DFT results

Crystal & Space group & Functional & Volume [Å³ per atom] \\
\hline
Zr$_2$Ti intermetallic & I4/mmm & OFR2 & 20.6 \\
CaYIr$_4$ intermetallic & F$\bar{4}$3m & OFR2 & 17.6 \\
Ca2NiRh & Immm & PET-OMat-S (machine-learned potential) & 20.0 \\
RhAg$_3$Zn$_4$ intermetallic & P4/mmm & SevenNet-l3i5 (machine-learned potential) & 15.8 \\